gas-phase dissociation SiHMeCl → SiHCl + CH3 by CCSD(T)//ωB97X-D3(BJ) (remark: not checked against measurements) => bond dissociation energy D_0 2.41 eV